DFT results

## HfIr<sub>2</sub>Si<sub>2</sub> in I4/mmm
PBEsol results
D(E) averaged from about 0.2 eV below to about 0.2 eV above E<sub>F</sub>: 0.315 states/eV per atom
G<sub>H</sub>: 104.6 GPa
modulus of elasticity (Hill average): 272.9 GPa
elastic stiffness coefficient c<sub>11</sub>: 368.9 GPa
elastic stiffness coefficient c<sub>12</sub>: 172.7 GPa
elastic stiffness coefficient c<sub>13</sub>: 149.5 GPa

## BaN<sub>2</sub> in I4/mmm
GAM results
D(E) averaged from about 0.2 eV below to about 0.2 eV above E<sub>F</sub>: 0.632 states/eV per atom
average Fermi velocity: 4.827 10⁵ m/s
directionally averaged bare plasma frequency: 4.691 eV
ħω_p,ab: 3.917 eV
free-carrier plasma energy in the c direction: 5.944 eV
directionally averaged resistivity–mean free path product: 11.94 10⁻¹⁶ Ω m²

## AlB2-type ZrB<sub>2</sub>, under biaxial strain of -0.5% in the (10-10) plane
PBEsol results
D(E) averaged from about 0.2 eV below to about 0.2 eV above E<sub>F</sub>: 0.102 states/eV per atom
strain energy E<sub>s</sub>: 0.991 meV per atom
mean in-plane stress σ<sub>∥</sub> (positive = tensile): -3.185 GPa

## Pd<sub>3</sub>InCu<sub>2</sub> in P-3m1
r2SCAN results
D(E) averaged from about 0.2 eV below to about 0.2 eV above E<sub>F</sub>: 0.463 states/eV per atom
directionally averaged bare plasma frequency: 5.904 eV
ħω_p,ab: 5.852 eV
free-carrier plasma energy in the c direction: 6.006 eV
directionally averaged resistivity–mean free path product: 10.56 10⁻¹⁶ Ω m²
basal-plane ρλ: 9.744 10⁻¹⁶ Ω m²

## BaGa<sub>3</sub>Mg in I4mm
HISS results
D(E) averaged from about 0.2 eV below to about 0.2 eV above E<sub>F</sub>: 0.269 states/eV per atom

## Ti<sub>6</sub>PtIn in Pm-3
LDA results
D(E) averaged from about 0.2 eV below to about 0.2 eV above E<sub>F</sub>: 1.261 states/eV per atom

## Hf<sub>2</sub>Ti<sub>2</sub>CN<sub>3</sub> in Cmmm
HSE06 results
D(E) averaged from about 0.2 eV below to about 0.2 eV above E<sub>F</sub>: 0.301 states/eV per atom

## CrB<sub>4</sub> in Immm
r2SCAN results
D(E) averaged from about 0.2 eV below to about 0.2 eV above E<sub>F</sub>: 0.100 states/eV per atom

## BaRhCl<sub>6</sub> in R-3m
AM05+SOC results
D(E) averaged from about 0.2 eV below to about 0.2 eV above E<sub>F</sub>: 0.800 states/eV per atom
maximum local spin moment: 0.098 μ_B
maximum absolute site-resolved orbital moment m<sub>orb</sub>: 0.031 μ_B

## ordered Sn<sub>0.25</sub>Si<sub>0.25</sub>Ge<sub>0.5</sub> in P3m1, +3% biaxial strain parallel to (0001), zero out-of-plane strain
r2SCAN results
remark: doubtful: the k-mesh, or the interpolation on it, may be too coarse
D(E) averaged from about 0.2 eV below to about 0.2 eV above E<sub>F</sub>: 0.043 states/eV per atom

## Ti<sub>3</sub>Nb in Cmcm
r2SCAN+D3(BJ)-ATM+SOC results
D(E) averaged from about 0.2 eV below to about 0.2 eV above E<sub>F</sub>: 1.087 states/eV per atom

## IrCu in P4mm
OFR2 results
D(E) averaged from about 0.2 eV below to about 0.2 eV above E<sub>F</sub>: 0.957 states/eV per atom